Compound & Space group & Case & Theory & Remark & Result & observed \\
\hline
rhombohedral Ca$_3$Ge$_2$ & R$\bar{3}$ & (10$\bar{1}$0) surface & DFT-r2SCAN & - & E$_{surf}$ 0.7 J/m² & - \\
FeCr2O4 & I41/amd & (211) surface & DFT-r2SCAN & - & E$_{surf}$ 1.6 J/m² & - \\
triclinic HMo$_5$TaTe$_8$ & P$\bar{1}$ & - & DFT-r2SCAN & - & average volume per atom 25 Å³/atom & - \\
triclinic Mg$_{13}$Mn$_{17}$O$_{48}$ & P$\bar{1}$ & - & r²SCAN+U & - & largest site-resolved magnetic moment 2.64 μ_B; volume magnetization μ$_{0M}$ 0.72 T; energetic preference for ferromagnetism over the lowest-lying alternative ordering 3 meV per magnetic atom & - \\
tetragonal Bi$_2$NaNb$_3$ & P4/mmm & - & DFT-r2SCAN & - & net spin moment 0.0 μ_B/atom & - \\
trigonal AlO$_3$Ti$_6$ & P$\bar{3}$m1 & (01$\bar{1}$4) surface & DFT-r2SCAN & - & E$_{surf}$ 1.7 J/m² & - \\
cubic S$_6$ScY$_3$ & Ia$\bar{3}$ & - & DFT-r2SCAN & - & heat of formation -2.3 eV atom⁻¹ & - \\
cubic BeCd$_3$Te$_4$ & P$\bar{4}$3m & - & r²SCAN+rVV10 & - & D$_{calc}$ 5.69 g/cm^3; decomposition energy (negative if stable) 29 meV atom⁻¹; atomization energy per atom 2.69 eV atom⁻¹ & - \\
monoclinic CsLiNi$_{12}$O$_{18}$Sb$_2$ & C2/m & - & r²SCAN+U & - & largest site-resolved magnetic moment 1.66 μ_B; volume magnetization μ$_{0M}$ 0.00 T; energetic preference for ferromagnetism over the lowest-lying alternative ordering -63 meV per magnetic atom & - \\
cubic AgGaLu$_2$ & Fm$\bar{3}$m & (211) surface & DFT-r2SCAN & - & E$_{surf}$ 1.4 J/m² & - \\
orthorhombic B$_{12}$O$_{25}$Zn$_8$ & Amm2 & - & r²SCAN+rVV10 & - & heat of formation -2.3 eV atom⁻¹ & - \\
orthorhombic Ce$_7$Cu$_2$O$_{16}$ & Fddd & - & r²SCAN+U & the magnetic order is undecided & largest site-resolved magnetic moment 0.61 μ_B; volume magnetization μ$_{0M}$ 0.00 T; energetic preference for ferromagnetism over the lowest-lying alternative ordering -1 meV per magnetic atom & - \\
tetragonal Ga$_2$GeSr$_5$ & I4/mcm & - & DFT-r2SCAN & - & compression modulus 28 GPa & - \\
tetragonal Ba$_3$Ni$_2$O$_6$ & I4/mmm & - & DFT-r2SCAN & the magnetic order is undecided & net spin moment 0.0 μ_B/atom & - \\
hexagonal Nb$_4$Sr$_3$Zn$_{10}$ & P$\bar{6}$m2 & - & r²SCAN+rVV10 & - & compression modulus 56 GPa & - \\
trigonal CSe$_2$V$_2$ & P$\bar{3}$m1 & - & DFT-r2SCAN & - & compression modulus 49 GPa & - \\
trigonal IrTe$_2$Y$_3$ & P$\bar{3}$m1 & - & DFT-r2SCAN & - & compression modulus 56 GPa & - \\
tetragonal AlGeNaTe$_4$ & I$\bar{4}$ & (100) surface, slab: large & the study of adsorption in HSE06+D4 (starting from r²SCAN+rVV10's structures) & - & H adsorption energy (HSE06+D4) 0.36 eV & - \\
half-Heusler HfRhSb & F-43m & (110) surface & DFT-r2SCAN & - & E$_{surf}$ 1.7 J/m² & - \\
Cu6RuV8ReO32 & C2/m & - & r²SCAN+U+rVV10 & the magnetic order is undecided & net spin moment 0.0 μ_B/atom & - \\
triclinic AlBeCu$_{11}$Hg$_6$Sn$_5$Te$_{24}$ & P1 & - & DFT-HSE06 & - & net spin moment 0.0 μ_B/atom & - \\
MgSn2Sb2 & Cmc21 & - & r²SCAN+rVV10 & - & net spin moment 0.0 μ_B/atom & - \\
beta-GeTe & - & - & DFT-r2SCAN & - & heat of formation 0.0 eV atom⁻¹ & GeTe (R3m): formation enthalpy = -7.8 kcal/mol, or -0.169 eV/atom (298 K) \\
rhombohedral N$_2$SrZr & R$\bar{3}$m & - & r²SCANh & - & computed minimum direct energy gap 1.72 eV; computed E$_{gap}$ with SO coupling 1.16 eV; D$_{calc}$ 5.92 g/cm^3; decomposition energy (negative if stable) -88 meV atom⁻¹ & - \\
NiAlSi & P3m1 & - & DFT-r2SCAN & - & D$_{calc}$ 4.57 g/cm^3; decomposition energy (negative if stable) 25 meV atom⁻¹; atomization energy per atom 4.81 eV atom⁻¹; density of states at the Fermi level 0.31 per eV per atom & - \\
cubic Al$_4$CoNi$_3$ & Im$\bar{3}$m & - & DFT-r2SCAN & - & rigidity modulus 97 GPa; elastic modulus (E) 246 GPa & - \\
monoclinic Hf$_2$O$_{24}$SbTi$_9$ & P2 & - & DFT-HSE06 & - & D$_{calc}$ 5.58 g/cm^3; decomposition energy (negative if stable) 55 meV atom⁻¹ & - \\
tetragonal CsGe$_4$Ir$_4$Th & P4mm & - & DFT-r2SCAN & - & rigidity modulus 22 GPa; elastic modulus (E) 58 GPa & - \\
ZnIn4As4Te & Cc & - & DFT-r2SCAN & - & heat of formation -0.4 eV atom⁻¹ & - \\
tetragonal AlAsCu$_2$P$_8$Si$_3$Zn & P$\bar{4}$ & - & DFT-r2SCAN & - & heat of formation -0.3 eV atom⁻¹ & - \\
orthorhombic O$_6$PdSn$_2$Sr & Cmmm & (021) surface & r²SCAN+rVV10 & - & E$_{surf}$ 1.0 J/m² & - \\
Sc3CrO6 & R-3 & (11-23) surface & DFT-r2SCAN & - & ionization energy 4.7 eV & - \\